| crystal | space group | case | functional | remark | result |
|---|---|---|---|---|---|
| NbNi2 | Fd-3m | Hf substituting for Nb, 1 in 8 | HSE06 | - | DOS within ~0.4 eV of EF 0.642 states/eV per atom; DOS spin polarization near EF 5.16 %; max. atomic spin moment ms 0.695 Bohr magnetons |
| FOPu | P4/nmm | - | PBEsol | doubtful | DOS within ~0.4 eV of EF 1.584 states/eV per atom; DOS spin polarization near EF 100 % |
| As2Ga3InN2 | Pm | neutral In antisite on the As site (In_As) (next to 3 Ga and 1 In), simulation box of 32 atoms | r2SCAN | - | DOS within ~0.4 eV of EF 0.162 states/eV per atom |
| As3Sc8SiTe4 | R-3m | - | r2SCAN | - | DOS within ~0.4 eV of EF 0.401 states/eV per atom |
| D022 TaPd3 | I4/mmm | Au substituting for Pd (site 2 of 2), 1 in 27 | HLE17 | - | DOS within ~0.4 eV of EF 0.530 states/eV per atom |
| Ge2Sc7Te2 | Imm2 | - | r2SCAN+rVV10 | - | DOS within ~0.4 eV of EF 0.878 states/eV per atom |
| TiNb4 | I4/m | - | PBEsol | - | DOS within ~0.4 eV of EF 1.450 states/eV per atom |
| Al2Co2HfIr2Mn | P-4m2 | - | vdW-DF-C09 | - | DOS within ~0.4 eV of EF 0.339 states/eV per atom; DOS spin polarization near EF 31.17 %; max. atomic spin moment ms 3.130 Bohr magnetons |
| AgCCrY2 | P4/mmm | - | r2SCAN+rVV10 | - | DOS within ~0.4 eV of EF 0.414 states/eV per atom; DOS spin polarization near EF -4.79 %; max. atomic spin moment ms 2.466 Bohr magnetons |
| Cu3Au-type Ir3Ti | - | Mn incorporated on the Ir sublattice (Mn_Ir), 1/24 substitution | r2SCAN | - | DOS within ~0.4 eV of EF 0.688 states/eV per atom; DOS spin polarization near EF -0.59 %; total spin moment ms of the cell 3.08 Bohr magnetons; max. atomic spin moment ms 3.515 Bohr magnetons |
| ordered CoGa0.25Al0.75 | Pmmm | neutral vacancy on the Al sublattice (V_Al) (site 1 of 2), simulation box of 32 atoms | AM05 | - | DOS within ~0.4 eV of EF 0.456 states/eV per atom |
| Ti2WGe2 | P4/mbm | Zr substituting for Ti, 1 in 12 | SG4 | - | DOS within ~0.4 eV of EF 0.446 states/eV per atom |
| L10 IrNb | - | Ca incorporated on the Nb sublattice (Ca_Nb), 1/16 substitution | PBEsol | - | DOS within ~0.4 eV of EF 0.836 states/eV per atom |
| Ca3Pd2 | R-3 | Hf incorporated on the Ca sublattice (Hf_Ca) (14-fold site), 1/18 substitution | HSE06 | - | DOS within ~0.4 eV of EF 0.377 states/eV per atom |
| D019 Ti3Sn | P63/mmc | As substituting for Sn, 1 in 6 | rVV10 | - | DOS within ~0.4 eV of EF 1.230 states/eV per atom |
| Ga3In3PSb5 | Pmm2 | neutral P antisite on the Sb site (P_Sb) (site 1 of 3), simulation box of 24 atoms | r2SCAN+SOC | - | DOS within ~0.4 eV of EF 0.046 states/eV per atom |